Cu4Be in P21/m, no spin by r²SCAN => formation energy from the elements 0.0 eV/atom
lanthanum zirconate in #227 by r²SCAN => net magnetization 0.0 μ_B/atom